Simulation summary

[r2SCAN] am-InGaZnO4, O atom (bonded to 1 In, 2 Ga and 1 Zn; 2.63 Å from the defect) at an O vacancy (charge 0; the missing O was bonded to 2 In and 1 Ga; nearest metals In at 1.4 Å, Ga at 1.7 Å, In at 2.2 Å, Ga at 3.7 Å and Ga at 3.7 Å) (remark: such values missed their lab check; a learned potential made the glass): ¹⁷O quadrupole coupling constant (C_Q) = -4.15 MHz, quadrupole asymmetry parameter η = 0.70